First-principles data

compound; space group; system; theory; result
antifluorite dilithium telluride; -; +1.2% uniaxial strain parallel to [111]; GGA-PBEsol; average electron effective mass 0.35 m₀
CaB2SnO6; R-3, rhombohedral; -; LAK; calculated smallest direct gap 5.204 eV